r2SCAN+SOC gives a (110)-oriented surface of tetragonal Ag7Cu3 (No. 99) (slab thickness = 8.0 Å) an E_vac − E_F of 4.29 eV.
BEEF-vdW predicts that a (100)-oriented surface of tetragonal LaZr2Ir2 (No. 139) (slab thickness = 4.5 Å) has an E_vac − E_F of 3.44 eV.